Calculations on the (110) surface of AlSb (space group F-43m) (thickness t = 6.5 Å) with PBE+D3 (remark: doubtful: it includes the strain energy of another functional's geometry) yield a surface energy of 0.8 J/m2.